According to r2SCAN, an O atom (bonded to 3 In; 2.73 Å from the defect) at interstitial H (charge +1; as a hydroxyl; nearest metals Ga at 2.3 Å, In at 2.7 Å, In at 2.8 Å, Ga at 2.8 Å and In at 3.0 Å) in amorphous InGaZnO4 (remark: such values missed their lab check; a learned potential made the glass) has a C_Q(¹⁷O) of 5.17 MHz and a quadrupole asymmetry parameter η of 0.20.